First-principles data

CsCrW2O8 (space group P-3m1) / r2SCAN + SOC / magnetic anisotropy constant: 0.29 MJ/m³ / magnetic anisotropy energy: 0.42 meV per magnetic atom
Ni₆Pt₆Y (space group Immm, no. 71) / r2SCAN + SOC / magnetic anisotropy constant: 2.30 MJ/m³ / magnetic anisotropy energy: 0.44 meV per magnetic atom / magnetic anisotropy field: 14 T / magnetic hardness parameter: 4.16 / bound on the energy product: 33 kJ/m³
AuCrSe2 (space group R-3m) / r2SCAN + SOC / magnetic anisotropy constant: -0.36 MJ/m³ / magnetic anisotropy energy: -0.20 meV per magnetic atom
MgMnO₄Zn₂ (space group I4̄2m, no. 121) / r2SCAN + SOC / magnetic anisotropy constant: 0.0011 MJ/m³ / magnetic anisotropy energy: 0.0006 meV per magnetic atom
Hf₃MnSb₂Sc₃ (space group P6̄2m, no. 189) / r2SCAN + SOC / magnetic anisotropy constant: 0.45 MJ/m³ / magnetic anisotropy energy: 0.56 meV per magnetic atom
CrPt₂Rh₉ (space group P4/mmm, no. 123) / r2SCAN + SOC / magnetic anisotropy constant: 0.17 MJ/m³ / magnetic anisotropy energy: 0.18 meV per magnetic atom
Co₅Fe (space group P6̄2m, no. 189) / r2SCAN + SOC / magnetic anisotropy constant: -2.13 MJ/m³ / magnetic anisotropy energy: -0.14 meV per magnetic atom
FeMnP₂Sr (space group I4̄m2, no. 119) / r2SCAN + SOC / magnetic anisotropy constant: -0.51 MJ/m³ / magnetic anisotropy energy: -0.15 meV per magnetic atom